r²SCAN + SOC gives holes in MgPd2PtO6 (Cmmm) (remark: The undoped crystal's own electrons and holes change the coefficient by 10 μV/K or more up to 10²⁰ per cm³ at 300 K, up to 10²⁰ at 600 K and up to 10²¹ at 900 K, and the second set's often at heavier doping and lower temperature too. Those values hang on the gap, and on giving electrons and holes the same relaxation time. r2SCAN usually makes a gap too narrow. HSE06 gives these bands a gap of 0.32 eV) a thermopower at 600 K for a doping level of 1e+18 cm⁻³ of 98 μV K⁻¹, a thermopower at 600 K for a doping level of 1e+19 cm⁻³ of 100 μV K⁻¹, a thermopower at 600 K for a doping level of 1e+20 cm⁻³ of 117 μV K⁻¹ and a thermopower at 600 K for a doping level of 1e+21 cm⁻³ of 104 μV K⁻¹.
HSE06 predicts that free holes in LiTbO2 (No. 62) has a thermopower at 600 K for a doping level of 1e+18 cm⁻³ of 861 μV K⁻¹, a thermopower at 600 K for a doping level of 1e+19 cm⁻³ of 663 μV K⁻¹, a thermopower at 600 K for a doping level of 1e+20 cm⁻³ of 464 μV K⁻¹ and a thermopower at 600 K for a doping level of 1e+21 cm⁻³ of 266 μV K⁻¹.
r²SCAN + SOC gives conduction electrons in AgHgSbSe2 (No. 11) (remark: The undoped crystal's own electrons and holes change the coefficient by 10 μV/K or more up to 10¹⁸ per cm³ at 300 K, up to 10¹⁹ at 600 K and up to 10²⁰ at 900 K, and the second set's often at heavier doping and lower temperature too. Those values hang on the gap, and on giving electrons and holes the same relaxation time. r2SCAN usually makes a gap too narrow. HSE06 gives these bands a gap of 0.33 eV) a thermopower at 600 K for a doping level of 1e+18 cm⁻³ of -104 μV K⁻¹, a thermopower at 600 K for a doping level of 1e+19 cm⁻³ of -272 μV K⁻¹, a thermopower at 600 K for a doping level of 1e+20 cm⁻³ of -290 μV K⁻¹ and a thermopower at 600 K for a doping level of 1e+21 cm⁻³ of -100 μV K⁻¹.
HSE06 + SOC predicts that conduction electrons in ordered In0.125Ga0.875Sb (No. 216) has a thermopower at 600 K for a doping level of 1e+18 cm⁻³ of -219 μV K⁻¹, a thermopower at 600 K for a doping level of 1e+19 cm⁻³ of -148 μV K⁻¹ and a thermopower at 600 K for a doping level of 1e+20 cm⁻³ of -129 μV K⁻¹.
r²SCAN + SOC gives free holes in KPO2F2 (potassium difluorophosphate) (No. 62) (remark: The holes are so heavy that they may hop rather than move in bands, which the calculation assumes) a thermopower at 600 K for a doping level of 1e+18 cm⁻³ of 808 μV K⁻¹, a thermopower at 600 K for a doping level of 1e+19 cm⁻³ of 609 μV K⁻¹, a thermopower at 600 K for a doping level of 1e+20 cm⁻³ of 411 μV K⁻¹ and a thermopower at 600 K for a doping level of 1e+21 cm⁻³ of 210 μV K⁻¹.
r²SCAN + SOC predicts that free holes in AgInF4 (No. 14) (remark: The undoped crystal's own electrons and holes change the coefficient by 10 μV/K or more up to 10¹⁸ per cm³ at 900 K, and the second set's often at heavier doping and lower temperature too. Those values hang on the gap, and on giving electrons and holes the same relaxation time. r2SCAN usually makes a gap too narrow. HSE06 gives these bands a gap of 2.61 eV; The holes are so heavy that they may hop rather than move in bands, which the calculation assumes) has a thermopower at 600 K for a doping level of 1e+18 cm⁻³ of 774 μV K⁻¹, a thermopower at 600 K for a doping level of 1e+19 cm⁻³ of 576 μV K⁻¹, a thermopower at 600 K for a doping level of 1e+20 cm⁻³ of 377 μV K⁻¹ and a thermopower at 600 K for a doping level of 1e+21 cm⁻³ of 180 μV K⁻¹.
r²SCAN + SOC gives free holes in AgNbTeO6 (No. 163) (remark: The undoped crystal's own electrons and holes change the coefficient by 10 μV/K or more up to 10¹⁸ per cm³ at 600 K and up to 10¹⁹ at 900 K, and the second set's often at heavier doping and lower temperature too. Those values, of which some even have their sign reversed, hang on the gap, and on giving electrons and holes the same relaxation time. r2SCAN usually makes a gap too narrow. HSE06 gives these bands a gap of 1.99 eV) a thermopower at 600 K for a doping level of 1e+18 cm⁻³ of 721 μV K⁻¹, a thermopower at 600 K for a doping level of 1e+19 cm⁻³ of 575 μV K⁻¹, a thermopower at 600 K for a doping level of 1e+20 cm⁻³ of 378 μV K⁻¹ and a thermopower at 600 K for a doping level of 1e+21 cm⁻³ of 187 μV K⁻¹.
r²SCAN + SOC gives free holes in BaY2ZnO5 (No. 62) a thermopower at 600 K for a doping level of 1e+18 cm⁻³ of 670 μV K⁻¹, a thermopower at 600 K for a doping level of 1e+19 cm⁻³ of 472 μV K⁻¹, a thermopower at 600 K for a doping level of 1e+20 cm⁻³ of 277 μV K⁻¹ and a thermopower at 600 K for a doping level of 1e+21 cm⁻³ of 98 μV K⁻¹.
r²SCAN + SOC gives conduction electrons in ordered In0.125Ga0.875N (No. 8) a thermopower at 600 K for a doping level of 1e+18 cm⁻³ of -355 μV K⁻¹, a thermopower at 600 K for a doping level of 1e+19 cm⁻³ of -171 μV K⁻¹ and a thermopower at 600 K for a doping level of 1e+20 cm⁻³ of -53 μV K⁻¹.
r²SCAN + SOC predicts that conduction electrons in Na2PdF4 (No. 14) (remark: The undoped crystal's own electrons and holes change the coefficient by 10 μV/K or more up to 10¹⁸ per cm³ at 900 K, and the second set's often at heavier doping and lower temperature too. Those values hang on the gap, and on giving electrons and holes the same relaxation time. r2SCAN usually makes a gap too narrow. HSE06 gives these bands a gap of 3.61 eV; The electrons are so heavy that they may hop rather than move in bands, which the calculation assumes) has a thermopower at 600 K for a doping level of 1e+18 cm⁻³ of -867 μV K⁻¹, a thermopower at 600 K for a doping level of 1e+19 cm⁻³ of -668 μV K⁻¹, a thermopower at 600 K for a doping level of 1e+20 cm⁻³ of -470 μV K⁻¹ and a thermopower at 600 K for a doping level of 1e+21 cm⁻³ of -268 μV K⁻¹.
HSE06 + SOC gives holes in Zn2SiSe4 (I-42m) a thermopower at 600 K for a doping level of 1e+18 cm⁻³ of 763 μV K⁻¹, a thermopower at 600 K for a doping level of 1e+19 cm⁻³ of 564 μV K⁻¹, a thermopower at 600 K for a doping level of 1e+20 cm⁻³ of 368 μV K⁻¹ and a thermopower at 600 K for a doping level of 1e+21 cm⁻³ of 180 μV K⁻¹.
r²SCAN + SOC predicts that conduction electrons in cryolite-type sodium hexafluorogallate has a thermopower at 600 K for a doping level of 1e+18 cm⁻³ of -511 μV K⁻¹, a thermopower at 600 K for a doping level of 1e+19 cm⁻³ of -315 μV K⁻¹ and a thermopower at 600 K for a doping level of 1e+20 cm⁻³ of -137 μV K⁻¹.
HSE06 + SOC predicts that free holes in Cu2ZnGeTe4 (No. 121) has a thermopower at 600 K for a doping level of 1e+18 cm⁻³ of -10 μV K⁻¹, a thermopower at 600 K for a doping level of 1e+19 cm⁻³ of 240 μV K⁻¹, a thermopower at 600 K for a doping level of 1e+20 cm⁻³ of 146 μV K⁻¹ and a thermopower at 600 K for a doping level of 1e+21 cm⁻³ of 54 μV K⁻¹.
HSE06 + SOC gives conduction electrons in TiO(SO4) (titanyl sulfate) (No. 62) a thermopower at 600 K for a doping level of 1e+18 cm⁻³ of -734 μV K⁻¹, a thermopower at 600 K for a doping level of 1e+19 cm⁻³ of -535 μV K⁻¹, a thermopower at 600 K for a doping level of 1e+20 cm⁻³ of -336 μV K⁻¹ and a thermopower at 600 K for a doping level of 1e+21 cm⁻³ of -126 μV K⁻¹.
HSE06 + SOC gives conduction electrons in BaAgGaF6 (No. 149) a thermopower at 600 K for a doping level of 1e+18 cm⁻³ of -511 μV K⁻¹, a thermopower at 600 K for a doping level of 1e+19 cm⁻³ of -315 μV K⁻¹ and a thermopower at 600 K for a doping level of 1e+20 cm⁻³ of -137 μV K⁻¹.
HSE06 + SOC gives free holes in SrYAl3O7 (No. 35) (remark: The holes are so heavy that they may hop rather than move in bands, which the calculation assumes) a thermopower at 600 K for a doping level of 1e+18 cm⁻³ of 778 μV K⁻¹, a thermopower at 600 K for a doping level of 1e+19 cm⁻³ of 580 μV K⁻¹, a thermopower at 600 K for a doping level of 1e+20 cm⁻³ of 382 μV K⁻¹ and a thermopower at 600 K for a doping level of 1e+21 cm⁻³ of 191 μV K⁻¹.
r²SCAN + SOC predicts that conduction electrons in Sc2(SeO3)3 (scandium selenite) (No. 176) has a thermopower at 600 K for a doping level of 1e+18 cm⁻³ of -629 μV K⁻¹, a thermopower at 600 K for a doping level of 1e+19 cm⁻³ of -432 μV K⁻¹, a thermopower at 600 K for a doping level of 1e+20 cm⁻³ of -239 μV K⁻¹ and a thermopower at 600 K for a doping level of 1e+21 cm⁻³ of -77 μV K⁻¹.
HSE06 + SOC gives free holes in antifluorite dimagnesium carbide a thermopower at 600 K for a doping level of 1e+18 cm⁻³ of 760 μV K⁻¹, a thermopower at 600 K for a doping level of 1e+19 cm⁻³ of 562 μV K⁻¹, a thermopower at 600 K for a doping level of 1e+20 cm⁻³ of 364 μV K⁻¹ and a thermopower at 600 K for a doping level of 1e+21 cm⁻³ of 173 μV K⁻¹.
HSE06 + SOC predicts that free holes in ordered Mg0.5Cd0.5Se0.5S0.5 (No. 160) has a thermopower at 600 K for a doping level of 1e+18 cm⁻³ of 578 μV K⁻¹, a thermopower at 600 K for a doping level of 1e+19 cm⁻³ of 381 μV K⁻¹, a thermopower at 600 K for a doping level of 1e+20 cm⁻³ of 196 μV K⁻¹ and a thermopower at 600 K for a doping level of 1e+21 cm⁻³ of 82 μV K⁻¹.
r²SCAN + SOC predicts that conduction electrons in kieserite-type MgSeO4·H2O has a thermopower at 600 K for a doping level of 1e+18 cm⁻³ of -507 μV K⁻¹, a thermopower at 600 K for a doping level of 1e+19 cm⁻³ of -311 μV K⁻¹ and a thermopower at 600 K for a doping level of 1e+20 cm⁻³ of -134 μV K⁻¹.
HSE06 + SOC predicts that free holes in AgNb3O8 (No. 72) has a thermopower at 600 K for a doping level of 1e+18 cm⁻³ of 798 μV K⁻¹, a thermopower at 600 K for a doping level of 1e+19 cm⁻³ of 599 μV K⁻¹, a thermopower at 600 K for a doping level of 1e+20 cm⁻³ of 401 μV K⁻¹ and a thermopower at 600 K for a doping level of 1e+21 cm⁻³ of 203 μV K⁻¹.
HSE06 + SOC predicts that conduction electrons in NH4LiPO3F (lithium ammonium monofluorophosphate) (No. 14) has a thermopower at 600 K for a doping level of 1e+18 cm⁻³ of -502 μV K⁻¹, a thermopower at 600 K for a doping level of 1e+19 cm⁻³ of -306 μV K⁻¹ and a thermopower at 600 K for a doping level of 1e+20 cm⁻³ of -130 μV K⁻¹.
HSE06 + SOC predicts that holes in Cu2InAlTe4 (I-42m) has a thermopower at 600 K for a doping level of 1e+18 cm⁻³ of 544 μV K⁻¹, a thermopower at 600 K for a doping level of 1e+19 cm⁻³ of 348 μV K⁻¹, a thermopower at 600 K for a doping level of 1e+20 cm⁻³ of 169 μV K⁻¹ and a thermopower at 600 K for a doping level of 1e+21 cm⁻³ of 59 μV K⁻¹.
r²SCAN + SOC predicts that free holes in CaP (calcium monophosphide) (No. 189) (remark: The undoped crystal's own electrons and holes change the coefficient by 10 μV/K or more up to 10¹⁸ per cm³ at 600 K and up to 10¹⁹ at 900 K, and the second set's often at heavier doping and lower temperature too. Those values, of which some even have their sign reversed, hang on the gap, and on giving electrons and holes the same relaxation time. r2SCAN usually makes a gap too narrow. HSE06 gives these bands a gap of 0.97 eV) has a thermopower at 600 K for a doping level of 1e+18 cm⁻³ of 488 μV K⁻¹, a thermopower at 600 K for a doping level of 1e+19 cm⁻³ of 365 μV K⁻¹, a thermopower at 600 K for a doping level of 1e+20 cm⁻³ of 182 μV K⁻¹ and a thermopower at 600 K for a doping level of 1e+21 cm⁻³ of 58 μV K⁻¹.